First-principles data

TiSi2 [Fm-3m, No. 225] / LDA+SOC / total density of states (TDOS) at E_F: 1.216 states/eV per atom / average v_F: 3.176 10⁵ m/s